DFT results

r2SCAN meta-GGA predicts that ZrTaMn2 (#123) has a closest Ta–Mn contact distance of 2.64 Å and a closest Zr–Mn contact distance of 2.75 Å. r2SCAN meta-GGA predicts that PtCu4 (#87) has a Cu-site Vzz of 1.69 ×10²¹ V/m², an electric field gradient asymmetry η at the copper nucleus of 0.59, a magnitude of the Cu quadrupole coupling constant of 8.97 MHz and a highest nuclear quadrupole resonance frequency of copper of 4.74 MHz. HSE06 hybrid DFT predicts that YSbO4 (P21/c) has a calculated min. direct gap of 4.46 eV, a calculated band gap in the presence of spin-orbit coupling of 4.36 eV and a calculated SOC-corrected minimum direct gap of 4.46 eV. r2SCAN meta-GGA gives Ni6AlSn (#123) a bulk modulus B0 of 192 GPa. r2SCAN meta-GGA predicts that Na2PuTiSe4 (#10) has a transport spin polarisation of 100 %. r2SCAN meta-GGA predicts that Ba5AuIn4 (#123) has a bare Drude plasma energy of 3.84 eV, a lowest principal unscreened plasma frequency of 3.19 eV, a lowest plasmon excitation energy of 8.83 eV, a plasmonic quality factor −ε1/ε2 at 633 nm of 0.58, a percentage of solar radiation absorbed by an opaque slab of 38 % and a T_vis of a 10 nm film of 36 %. r2SCAN+rVV10 gives HgIn4Br4 (#12) a closest In–Br contact distance of 2.94 Å and a closest Hg–In contact distance of 3.02 Å. r2SCAN meta-GGA predicts that Y4NiRu2 (#166) has a plasma frequency of 3.37 eV, a root mean square (RMS) electron velocity on the Fermi surface of 4.57 ×10⁵ m/s, a λ × ρ0 of 20.6 ×10⁻¹⁶ Ω m², a min. plasma freq. of 2.97 eV, a maximum plasma frequency of 3.55 eV and a product of resistivity and electron mean free path along the most favourable axis of 18.7 ×10⁻¹⁶ Ω m².